ωB97M-V//ωB97X-D3(BJ) run on gas-phase ion-pair formation e⁻ + SiH2(NHMe2) → SiH(NHMe2)⁺ + H⁻ + e⁻ (remark: not checked against measurements) finished: Eth (thermochemical, 0 K) = 8.52 eV
rev-vdW-DF2 run on Mo(NH2)Br2 adsorbed on Mo/N-terminated β-Mo2N(001) (remark: some starts fell apart, so it may be short-lived) finished: adsorbate net charge from Bader charge analysis = -0.75 e, change in work function due to adsorption of one adsorbate per 1.08 nm² = 0.07 eV, ω_max of the adsorbate (harmonic) = 3422 cm⁻¹
RPBE on rescaled r²SCAN geometries run on cubic Ag (silver) (Fm3̄m), neutral monovacancy (remark: not checked against measurements) finished: ΔEf = 0.59 eV [measured: Ag (fcc, Fm-3m): vacancy formation energy = 1.11 eV]
r²SCAN ΔSCF run on non-crystalline InGaZnO₄, In atom (with a share of the trapped electrons; neighbours O at 2.18, 2.19, 2.21, 2.24 and 2.40 Å; nearest metal In at 2.81 Å; 5.38 Å from the defect) at interstitial H (charge -1; as a hydroxyl; nearest metals Zn at 2.2 Å, Zn at 2.3 Å, Ga at 2.4 Å, In at 2.7 Å and In at 3.0 Å) (remark: not checked against measurements; a learned potential made the glass; it may ionize in a larger cell; metals trap two of the electrons, and in HSE06 such forms are almost never as stable as charge +1; includes a lasting rearrangement of the glass; without the cell's charged background, about 0.2 eV higher per unit of positive charge) finished: core-electron binding energy shift ΔCEBE of In 3d from the In mean in the defect-free film = -0.53 eV
r²SCAN run on B-tantalum pentoxide, Ge-on-Ta substitution finished: number of unpaired electrons in the +1 charge state = 0.0, number of unpaired electrons in the 0 charge state = 1, number of unpaired electrons in the -1 charge state = 0.0, number of unpaired electrons in the -3 charge state = 0.0, Ge site-projected magnetic moment inside the PAW augmentation sphere, defect charge 0 = -0.01 μB
r²SCAN with semicore states run on In-Ga-Zn oxide (amorphous, 1:1:2 metal atomic ratio), O atom (bonded to 1 In, 1 Ga and 2 Zn at 1.93 to 2.15 Å), defect-free, melt-quenched sample 6 (remark: such values missed their lab check; a learned potential made the glass) finished: ¹⁷O QCC (C_Q) = -2.48 MHz
RPBE//r²SCAN+rVV10 run on otherwise clean (2×1)-Si(001) with a lone Sn atom right below the active site, reaction H* + H* → H2(g) (recombinative desorption) at neighbouring atoms of two dimers in one row (Si-H and Si-H), 2.36 nm² slab cell (remark: r2SCAN+rVV10 missed its lab check on barriers) finished: activation energy = 1.62 eV, barrier for the back reaction of the adsorbed products = 0.37 eV
RPBE//rev-vdW-DF2 run on dissociation of adsorbed CH₃C(CH₂)NCCH₃ into CH₃CNC(CH₂)CH₂* and H* on Al-terminated θ-CuAl₂(001) (remark: not checked against measurements) finished: reaction energy with each species adsorbed separately = 0.29 eV
r²SCAN+rVV10 run on t-ZrO₂ (112) slab in vacuum (P42/nmc, 3 cation layers), indexing cell: 3.6 × 3.6 × 5.2 Å, adsorbates: none, symmetry: constrained (remark: not checked against measurements; keeps its phase only while its symmetry is held) finished: mean cation–anion bond length in cation layer 1 (numbered from the surface, average of the two faces) = 2.058 angstrom, mean cation–anion bond length in cation layer 2 (numbered from the surface, average of the two faces) = 2.051 angstrom
CCSD(T)//PBE0-D3(BJ) run on gas-phase reaction SiH2(NMe2)2 → SiH3(NMe2) + MeN=CH2 (remark: not checked against measurements) finished: single-step barrier height in enthalpy at 298 K = 295.7 kJ/mol
r²SCAN+rVV10 run on Na adatom on free-standing 1H-WS₂ monolayer with a WS_3 vacancy cut from the upper face, one W removed with three of its S neighbours (remark: not checked against measurements) finished: permeation barrier through the sheet from the upper side, relative to the adsorption site where the atom lands = 1.70 eV, crossing barrier from the lower face to the upper face, with the landed adatom as initial state = 1.71 eV
RPBE run on Sb_6 on bare β-Mo₂N-type tetragonal W₂N(001), most stable structure located, not reacted with the substrate (remark: the same calculation in r2SCAN+rVV10 missed its lab check; the surface is metastable, as it has a lower form) finished: energy released per atom when isolated adatoms aggregate into the cluster (positive if exothermic) = -0.57 eV, detachment energy of one atom to an isolated adatom = -0.50 eV, per-atom atomisation energy of the adsorbed cluster into gas-phase atoms, leaving the clean slab = 3.62 eV, reaction energy for dissociation into adsorbed fragments of 4 and 2 atoms = 1.19 eV, reaction energy for dissociation into adsorbed fragments of 3 and 3 atoms = 1.11 eV
PBE0-D3(BJ)//ωB97X-D3(BJ) run on dissociative attachment (e + Ir(OAc) → OAc⁻ + Ir, gas phase) (remark: not checked against measurements; a ground state's spin is unsure) finished: Eth (thermochemical, 0 K) = -0.10 eV
RPBE//r²SCAN+rVV10 run on hydroxylated α-Al2O3(0001), with 15.3 bridging OH per nm², reaction O-H* + SiMe3(NMe2) → O-SiMe3* + HNMe2 (first ligand exchange), 1.37 nm² cell (remark: r2SCAN+rVV10 missed its lab check on barriers; a higher saddle may lie on the way; a lower path may exist; includes a rearrangement after desorption; no saddle was found; the by-product is still bonded) finished: overall reaction barrier, maximum energy rise from any state to a subsequent state, including product desorption = 3.03 eV
rev-vdW-DF2 run on Mo(PF₃)₅(ads) → Mo(PF₃)₄(ads) + PF₃(ads) on Mo₃Si(110) with Si termination (remark: this method missed its lab check; a ligand is bound by another atom than usual) finished: ETS − EIS, with the adsorbed reactant as initial state = 0.01 eV
r²SCAN run on amorphous gallium zinc oxide with an atomic Ga:Zn ratio of 5:1, Ga atom (bonded to 5 O at 1.83 to 2.00 Å), defect-free, melt-quenched sample 1 (remark: such values missed their lab check; a learned potential made the glass) finished: C_Q (e²qQ/h) of ⁷¹Ga = -7.7 MHz, EFG asymmetry parameter η = 0.73
RPBE//r²SCAN+rVV10 run on clean (111) surface of Cu₂O, reaction Cu* + CH3OH(g) → Cu vacancy holding 1 H + Cu(OCH3)(g) at a top Cu atom (originally bonded to 1 O), lateral cell area of 1.24 nm² (remark: r2SCAN+rVV10 missed its lab check on which materials etch; its electronic state is in doubt) finished: overall energy of reaction per atom etched = 1.98 eV
r²SCAN+rVV10 run on (0001) face of beta-Si₃N₄ carrying 6.0 NH₂ sites and 6.0 NH sites per nm², band of the bend of NH bonded to two Si (the higher in wavenumber of 2 such; 2 modes per cell) at the reacting site before the step N-H* + MoF6 → N-MoF5* + HF, lateral cell size 1.5 nm² (remark: such values missed their lab check in r2SCAN+rVV10) finished: intensity-weighted average harmonic wavenumber = 1215 cm⁻¹, harmonic band position after H → D exchange = 1031 cm⁻¹
r²SCAN run on cation-codoped polar orthorhombic ZrO₂ containing Sc (6.25% of cation sites) and Nb (6.25% of cation sites), σ = 0, Zr₂₈Sc₂Nb₂O₆₄ SQS (one configuration), homogeneous P reversal through P4_2/nmc (remark: the same calculation in r2SCAN+rVV10 missed its lab check; real films switch at far lower fields) finished: intrinsic coercive field from the maximum slope of the switching path, forward = 9.3 MV/cm, intrinsic switching field from the maximum slope of the energy path, backward = 9.6 MV/cm
r²SCAN run on In-Ga-Zn oxide (amorphous, 5:1:6 metal atomic ratio), O vacancy holding one H (charge 0; as H on metal; the missing O was bonded to 3 In and 1 Zn; nearest metals Zn at 1.9 Å, In at 2.5 Å, Zn at 2.6 Å, In at 2.6 Å and In at 2.8 Å) (remark: not checked against measurements; a learned potential made the glass; the structure isn't a minimum in HSE06; it may ionize in a larger cell; this form is never the stable one in HSE06) finished: root-mean-square width of the entire electron spin resonance spectrum arising from indium, gallium and hydrogen hyperfine interactions = 293.4 mT, standard deviation σ of the entire In, Ga and H hyperfine pattern in ESR after removing the nucleus with the largest contribution = 44.0 mT, participation ratio (PR) of the spin density as a fraction of a roughly 160-atom cell = 0.099
RPBE on rescaled rev-vdW-DF2 geometries run on Pt_Al in Al₃Ta(110) (Al termination, depth 5.3 Å) (remark: the same calculation in rev-vdW-DF2 missed its lab check on pure metals) finished: energy to replace one aluminum atom with platinum using the elemental solids as reservoirs = -0.79 eV
ωB97M-V/SMD//B3LYP-D4 run on cleavage of the Si–H bond in SiH(SiH₃)₂-H (Si cluster model) by aqueous OH⁻, 4 additional explicit water molecules, 1 M etchant, associative mechanism (remark: this method missed its lab check) finished: G(reactant complex) − G(separated reactants) at 25 °C = 29.5 kJ/mol, Gibbs free energy change at 25 °C from the separated reactants to transition state 1 (Si-O bond-forming step) = 45.1 kJ/mol, Gibbs free energy of the first intermediate (adduct) relative to the separated reactants at 25 °C = 37.6 kJ/mol, ΔG‡(TS2) with respect to the separated reactants for Si–H bond scission at 25 °C = 69.2 kJ/mol, Gibbs free energy of the second intermediate (bond cleaved, new group on the central atom) relative to the separated reactants at 25 °C = 59.6 kJ/mol, ΔG of the product complex vs. separated reactants (25 °C) = -56.3 kJ/mol
r²SCAN run on ZnO (P63mc) with Ta on 2.08% of the Zn sites (8.8×10²⁰ cm⁻³), periodic array of neutral dopants, at the undoped r2SCAN lattice, site symmetry 3m, no spin-orbit coupling (remark: not checked against measurements; its carriers are neither clearly free nor bound) finished: doped-to-undoped conduction band velocity ratio at the filling level for one electron per dopant, corrected for supercell band folding = 0.85, spectral weight of the unfolded conduction band at the level corresponding to one electron per dopant = 70 %, contribution of tantalum orbitals to the conduction band at the hypothetical Fermi surface for one electron per dopant = 1.8 %, host CB weight on the substitution site before doping (at EF for one electron per dopant) = 0.9 %
r²SCAN+rVV10//rev-vdW-DF2 run on Rh(CO)₂/Rh(211) (remark: the same calculation in rev-vdW-DF2 missed its lab check; the slab's lower magnetic state isn't used) finished: E_f (vs. Rh(s), CH₄(g), H₂O(g), H₂(g)) = 1.94 eV
r²SCAN + harmonic transition-state theory run on cubic Mo (molybdenum) (Im3̄m), migration of the C interstitial, exposed to CH₄ and H₂ at 1 bar each, extrapolated from infinite dilution, ignoring compound formation (remark: this method missed its lab check on diffusivities) finished: log₁₀ of the permeability Φ (atoms m⁻¹ s⁻¹) at 100 °C = -22.2, log₁₀ of the permeability Φ (atoms m⁻¹ s⁻¹) at 400 °C = 0.1, log₁₀ of the permeability Φ (atoms m⁻¹ s⁻¹) at 800 °C = 10.7
harmonic transition-state theory on rev-vdW-DF2 run on SiH₂F₂* → SiH₂F* + F* on Ru(0001) (remark: this method missed its lab check on barriers; the path may rise further; it probably has a faster way to split; only an estimate, as no saddle converged; a reactant or product has no intact minimum) finished: log10 of the backward rate constant in site⁻¹ s⁻¹ at 300 °C and unit coverages = 0.7
LDA run on Ge-doped polar orthorhombic (Pca2_1) Hf₀.₅Zr₀.₅O₂ with Ge on 3.12% of the cation sites and uncompensated vacancies on 3.12% of the O sites, σ = 0, Zr₁₆Hf₁₅GeO₆₂ SQS (one configuration), homogeneous P reversal through Pbcm, O anions traversing the metal planes (remark: the same calculation in r2SCAN+rVV10 missed its lab check; real films switch at far lower fields) finished: intrinsic coercive field from the maximum slope of the switching path, forward = 13.8 MV/cm, intrinsic switching field from the maximum slope of the energy path, backward = 14.2 MV/cm
r²SCAN run on monoclinic (P21/c) ZrO2 with Al on 6.25% of the cation sites and compensating vacancies on 1.56% of the O sites, clamped to the polar phase's (001) plane at +2% biaxial strain, in its own lowest orientation, one quasi-random Zr30Al2O63 cell (remark: not checked against measurements) finished: average clamped static dielectric constant = 19.4, clamped out-of-plane static permittivity, with the long and twofold axes both in the film plane = 21.8, ε∞ (mean) = 4.71, smallest principal value of εr^S (static) = 16.6, intermediate principal static κ at fixed strain = 19.7, maximum principal value of the clamped static dielectric tensor (constant strain) = 22.1
r²SCAN+rVV10//rev-vdW-DF2 run on CH₃CC adsorbed on the Al/Ir-terminated IrAl(110) surface (remark: the same calculation in rev-vdW-DF2 missed its lab check) finished: formation energy ΔEf with respect to gaseous CH₄ and H₂ = 3.49 eV
ωB97M-V//ωB97X-D3(BJ) run on F⁻ formation from gas-phase ZrF₃Cl⁻ by neutral loss of ZrF₂Cl (remark: not checked against measurements) finished: dissociation energy at 0 K = 4.16 eV
r²SCAN run on Si substituting for Ni at the coincidence interface of Si-terminated NiSi2(111) with Ta-terminated WC-type TaN(0001), one antisite atom per 0.88 nm², matched at 7:12 surface cells, rotated by 10.9°, TaN strained by -1% and -1% (remark: not checked against measurements; an idealized interface, with no sites tried inside the TaN; the host has moments that may be an artifact; the conductor would break within itself first) finished: free-surface segregation energy from a substitutional site in bulk NiSi2 (negative if bound) (antisite atom on the TaN fracture surface) = -1.18 eV
PBEsol run on the asymmetric 78.6° tilt grain boundary about [110], (0 0 1)/(-7 7 2) in CsCl-type RuAl (remark: not checked against measurements) finished: GB energy = 1.68 J m⁻²